Simulation summary

Crystal & Symmetry & System & Method & Remark & Result \\
\hline
BaY2FeO5 & Immm & - & SevenNet-0 (machine-learned potential) & - & lowest Γ-point phonon frequency excluding acoustic modes (imaginary reported as negative) 38.29 cm⁻¹ \\
ZrHfO4 & P-4m2 & +3.6% uniaxial strain along [110] & PBE & doubtful & lowest Γ-point phonon frequency excluding acoustic modes (imaginary reported as negative) -56.65 cm⁻¹ \\
spinel ZnSc2O4 & - & - & PBEsol & - & lowest Γ-point phonon frequency excluding acoustic modes (imaginary reported as negative) 109.0 cm⁻¹; one-third of the trace of the high-frequency dielectric tensor 4.553; polarization-averaged long-wavelength refractive index 2.134; birefringence (ne − no) 0.000 \\
C2 Nb1 Sb1 & P6_3mc, no. 186 & - & PET-MAD-S 1.6 (machine-learned potential) & doubtful: it relaxed to a cell whose proportions differ from the given one's by over 8% & lowest Γ-point phonon frequency excluding acoustic modes (imaginary reported as negative) 31.67 cm⁻¹ \\
magnesium iodide & - & two-dimensional structure, in-plane uniaxial ε = +1.6%, ⊥ shortest lattice translation & vdW-DF-cx & - & lowest Γ-point phonon frequency excluding acoustic modes (imaginary reported as negative) 62.35 cm⁻¹ \\
Ti1 W1 & Cmmm, no. 65 & (010) biaxial strain, ε = +0.8% & PBE & - & lowest Γ-point phonon frequency excluding acoustic modes (imaginary reported as negative) 142.9 cm⁻¹ \\
Al1 B1 N2 & R3m, no. 160 & (0001) biaxial strain, ε = -1% & r2SCAN & - & lowest Γ-point phonon frequency excluding acoustic modes (imaginary reported as negative) 317.3 cm⁻¹ \\
R8 Si & R-3 & +1% biaxial strain in the (0001) plane & PBEsol & - & lowest Γ-point phonon frequency excluding acoustic modes (imaginary reported as negative) 122.2 cm⁻¹ \\
Hf3 N8 Si3 & C2, no. 5 & - & MACE-MPA-0+D3(BJ) (machine-learned potential) & - & lowest Γ-point phonon frequency excluding acoustic modes (imaginary reported as negative) 78.02 cm⁻¹ \\
titanium aluminide & Cmmm, no. 65 & - & rev-vdW-DF2 & - & lowest Γ-point phonon frequency excluding acoustic modes (imaginary reported as negative) 255.4 cm⁻¹ \\
Cd4SSeTe2 & C2/m & - & SevenNet-0 (machine-learned potential) & - & lowest Γ-point phonon frequency excluding acoustic modes (imaginary reported as negative) -47.48 cm⁻¹ \\
wurtzite cadmium telluride & - & - & PET-OMat-S+D3(BJ) (machine-learned potential) & - & lowest Γ-point phonon frequency excluding acoustic modes (imaginary reported as negative) 25.08 cm⁻¹ \\
Ni3Si & Pm-3m & +3.6% biaxial strain in the (111) plane & PET-OMat-S (machine-learned potential) & - & lowest Γ-point phonon frequency excluding acoustic modes (imaginary reported as negative) 140.7 cm⁻¹ \\
ScAl3C3 & P63/mmc & +2.25% biaxial strain in the (0001) plane & PBEsol & - & lowest Γ-point phonon frequency excluding acoustic modes (imaginary reported as negative) -34.83 cm⁻¹ \\
Cu2SSe & R3m & - & MACE-MPA-0 (machine-learned potential) & - & lowest Γ-point phonon frequency excluding acoustic modes (imaginary reported as negative) 61.17 cm⁻¹ \\
In2GaAs3 & I-4m2 & +2.4% biaxial strain in the (001) plane & PBEsol & - & lowest Γ-point phonon frequency excluding acoustic modes (imaginary reported as negative) 49.79 cm⁻¹ \\